DFT results

| Formula | Space group | Method | Formation enthalpy [eV per atom] |
|---|---|---|---|
| PaVO5 | Pbcm, orthorhombic | r²SCAN | -3.19 |
| Pt2Bi3Sb | P2_1, monoclinic | r²SCAN+rVV10 | -0.33 |
| BaSrHfZrO6 | F-43m, cubic | r²SCAN+rVV10 | -3.66 |
| CaNi3Al2 | P6/mmm, hexagonal | r²SCAN | -0.47 |
| (CH3NH3)2HgCl4 | Cmce, orthorhombic | HSE06+D3 | -0.54 |
| Sc4Se3S | R-3m, rhombohedral | r²SCAN | -1.89 |
| CrMnB3 | Cmcm, orthorhombic | r²SCAN | -0.40 |
| Li3Bi2(BO3)3 | P2_1/c, monoclinic | r²SCANh | -2.15 |
| rock-salt ytterbium(III) phosphide | - | r²SCAN | -1.44 |
| La3Cu2 | R-3, rhombohedral | r²SCAN | -0.08 |
| ZrTi2Bi | Cmcm, orthorhombic | r²SCAN+rVV10 | -0.34 |
| Lu2Zr2O7 | C2/m, monoclinic | r²SCAN | -3.68 |
| Zn2V2O7 | P21/c | r²SCAN | -2.23 |
| LiBiSn3Te5 | R3m | HSE | -0.39 |
| lutetium stannate | Fd-3m, cubic | r²SCAN | -2.79 |
| BaAgGa6 | P4/mmm | r²SCAN | -0.32 |